r2SCAN run on β-Si3N4(0001) bearing 6.0 NH2/nm² and 6.0 NH/nm², then modified with 1.3 added HF/nm², recoil ejection of HF from the surface, HF kicked as a whole along the outward surface normal, no covalent bonds to the surface, F 0.94 Å below the highest atom, 1.50 nm² cell, 0 K (remark: on a coarse k-mesh that may miss the band edges) finished: theoretical slab Eg before the momentum kick = 4.20 eV